- beta-Tm2Si2O7: r2SCAN+rVV10 D_calc 6.12 g/cm^3, decomposition energy ΔE_d (compound minus competing phases) -28 meV per atom [measured: density 5.91 g/cm³ (type C (monoclinic), powder, X-ray density)]
- CaC2-III (C2/m): r2SCAN+rVV10 D_calc 2.22 g/cm^3, decomposition energy ΔE_d (compound minus competing phases) 104 meV per atom, atomisation energy per atom 6.02 eV/atom [measured: density 2.17 g/cm³ (III, X-ray density)]